C6H8N10O10 in P-1, No. 2, at 3 GPa; HISS (remark: doubtful); reciprocal of the direction-averaged inverse hole effective mass: 2.223 m₀
InAlSb2 in P-4m2, No. 115, at 2 GPa; PBEsol; reciprocal of the direction-averaged inverse hole effective mass: 0.107 m₀
ScInN2 in P3m1, No. 156, -3.6% uniaxial strain along [0001], other dimensions held; WC; reciprocal of the direction-averaged inverse hole effective mass: 0.544 m₀
GeH4 (germane) in C2/c, No. 15, at 2 GPa; rev-vdW-DF2; reciprocal of the direction-averaged inverse hole effective mass: 0.851 m₀